Computed values

Task: estimate the r2SCAN result for an In atom (bonded to 5 O; to 6 O without the defect; 2.36 Å from the defect) at an O vacancy (charge 0; the missing O was bonded to 2 In and 1 Ga; nearest metals Ga at 1.6 Å, In at 1.8 Å, In at 2.4 Å, Ga at 3.3 Å and Zn at 3.4 Å) in amorphous InGaZnO4 (cooled at 3 K/ps) (remark: such values missed their lab check, which had only other elements; a learned potential made the glass).
Answer: quadrupole coupling C_Q of ¹¹⁵In -336 MHz and field-gradient asymmetry η 0.86